DFT results

compound, space group, system, functional, remark, result
HfO2 on InGaZn4O7 (both amorphous), -, "Hf on Zn's site with added H (charge +3; 3.5 Å into the amorphous InGaZn4O7 from the interface; nearest its centre are H at 1.5 Å, Hf at 1.5 Å and O at 1.9 Å) in a stack", PBEsol on HSE06 geometries, atoms' shifts narrowly missed their lab check; one small model of the interface; includes a wider rearrangement of the stack, initial-state contribution to the defect-induced O 1s binding-energy shift of an atom 3.5 Å from the defect's center 0.19 eV; initial-state contribution to the defect-induced Ga 2p binding-energy shift of an atom 3.5 Å from the defect's center 0.19 eV; initial-state contribution to the defect-induced Zn 2p binding-energy shift of an atom 3.7 Å from the defect's center 0.45 eV; initial-state contribution to the defect-induced Zn 2p binding-energy shift of an atom 4.2 Å from the defect's center 0.28 eV; initial-state contribution to the defect-induced O 1s binding-energy shift of an atom 4.4 Å from the defect's center 0.39 eV
Al(acac) adsorbed on Al-terminated Ni2Al3(10-11), -, acac: acetylacetonate, r2SCAN+rVV10//rev-vdW-DF2, the same calculation in rev-vdW-DF2 missed its lab check, "E_f (vs. Al(s), CH4(g), H2O(g), H2(g)) 3.07 eV"
α-Al2O3, R-3c, "V on Al's site, neutral, 2 unpaired electrons, 1e20 defects/cm³, averaged over directions", r2SCAN + T-matrix and Boltzmann transport, this method missed its lab check; leaves out scattering by the defect's spin or reorientation, phonon thermal conductivity at 300 K with the defect's mass mismatch but unchanged force constants 37.2 W/(m·K); phonon thermal conductivity at 300 K with defect-induced force-constant changes but no mass difference 37.9 W/(m·K)
acid hydrolysis of the W–O bond in the WO3 cluster model WO2(OH)-OWO2OH by aqueous H3O⁺, -, "extra explicit H2O: 2, etchant: 1 mol/L, reaction type: hydrolysis", ωB97M-V/C-PCM//B3LYP-D4, "this method missed its lab check; rough, as its top isn't a saddle; the metal has fewer neighbors than in many solids, so may react far more easily than its film; the metal may hold too few waters; ωB97M-V's barriers on metals are below measured ones; forms with a further bridge, which can be much lower, were left out", ΔG‡ at 25 °C (maximum rise in G from the reactants or any prior minimum) 44.0 kJ mol⁻¹; log10 of the reaction rate per bond in 1/s from the Eyring equation at 25 °C with 1 M etchant 5.1